When MnNi5Zn6 (001) (space group Immm, #71) (16.9 Å thick film) is calculated with r2SCAN, the specific surface energy is 1.79 J m⁻².